First-principles data

Crystal	Case	Method	Remark	Core-level Ti 2p3/2 binding energy (from the Fermi level, calibrated to one measured line) [eV]
bare (001) surface of C54-TiSi2	surface Ti atom (bonded to 8 Si, and to O of the adsorbate; level with the adsorbate-free surface's top heavy atom) beside intact adsorbed EtOH, surface coverage 0.64 nm⁻²	r2SCAN ΔSCF on r2SCAN+rVV10 geometries	its lab check passed, but had no case like this; the thin slab distorts; the surface is metastable, as it has a lower form; its calibration, in a metal, may not carry over	454.07
pristine TiN(100)	surface Ti atom (bonded to 5 N, and to O of the adsorbate; 0.1 Å below the adsorbate-free surface's top heavy atom) beside intact adsorbed iPrOH, surface coverage 0.86 nm⁻²	PBEsol ΔSCF on r2SCAN+rVV10 geometries	its lab check passed, but had no case like this; its calibration, in a metal, may not carry over	454.89